Simulation summary

compound	symmetry	functional	result
NaMgGeTe3	P-31m	HSE06	theoretical least direct gap 2.06 eV
Cd2Sn2GeTe3SeS	P3m1	r2SCANh	theoretical least direct gap 1.09 eV; theoretical band gap with spin-orbit coupling 0.93 eV; density 5.75 g/cm³; energy above competing phases 54 meV/atom
Mg2Ti2KrF14	P-1	HSE06	theoretical least direct gap 5.20 eV
titanium tungsten oxide (Ti3W2O12)	Pbcn	HSE06	theoretical least direct gap 3.85 eV